DFT results

* Mo2 Nb1 S8 W1 [P3m1, no. 156], +2% biaxial strain in the (0001) plane: r²SCAN (remark: doubtful) N(E) within ~0.4 eV of E<sub>F</sub> 0.185 states/eV per atom
* As3 Cs5 Sr2 [I4/mmm, no. 139], -0.75% biaxial strain in the (100) plane: HSE06@PBE theoretical E<sub>gap</sub> 0.7 eV
* N3 Nb1 Ta2 [P-6, no. 174], -1% biaxial strain in the (10-10) plane: PBEsol c 2.866 Å, ρ 12.40 g cm⁻³, mean nearest-neighbour (NN) spacing 2.065 Å, shortest Nb nearest-neighbour distance 2.147 Å, largest Nb–ligand distance in the first coordination shell 2.157 Å, (10-10) out-of-plane strain 0.731 %
* Ge1 Hf1 O8 Si2 [P-1, no. 2], at 12 GPa: r2SCANh theoretical E<sub>gap</sub> 4.7 eV
* Ge3 S1 Se2 [Immm, no. 71]: PBEsol formation enthalpy -0.2 eV/atom
* As1 Ga4 P2 Sb1 [Cm, no. 8]: PBE0@PBE theoretical E<sub>g</sub> (direct) 1.478 eV
* PbO [Fm-3m]: LDA (remark: doubtful: it includes the strain energy of another functional's geometry) E − E(Cmce) 142.9 meV/atom
* K1 La1 O6 Ti2 [P4/mmm, no. 123], -3% biaxial strain in the (100) plane: LDA c 7.515 Å, ρ 5.563 g cm⁻³, mean nearest-neighbour (NN) spacing 2.039 Å, shortest K nearest-neighbour distance 2.712 Å, largest K–ligand distance in the first coordination shell 2.829 Å, (100) out-of-plane strain 2.051 %
* strontium cobalt vanadate [R-3, no. 148]: PBE+U formation enthalpy -2.3 eV/atom
* A-type scandia: PBEsol theoretical E<sub>gap</sub> 3.4 eV; vs observed: Sc2O3 (cubic, Ia-3): band gap 6.0 eV
* Hf2ZrGeO8 [Pmm2]: PBEsol formation enthalpy -3.0 eV/atom
* Eu1 Pb3 [P4/mmm, no. 123]: r²SCAN (remark: doubtful) N(E) within ~0.4 eV of E<sub>F</sub> 0.713 states/eV per atom